Simulation summary

## a free-standing (101) film of 8 cation layers cut from polar orthorhombic (Pca21) Hf0.5Zr0.5O2, polar axis c, Hf and Zr in alternate planes, in-plane lattice relaxed, with areas as cut, bare, faces named by its polarization as cut
one-shot HSE06 on r2SCAN+rVV10 orbitals and geometries results
remark: not checked against measurements; the film left that phase as it relaxed, and what it became depends on the search; the k-mesh can miss a band edge
ionization energy (IE) of the surface toward which the polarization points: 7.86 eV
ionisation energy at the polarisation's negative face: 7.67 eV
P+ surface electron affinity: 2.48 eV
P− surface electron affinity: 2.28 eV
calculated band gap E_g (counting any surface states): 5.4 eV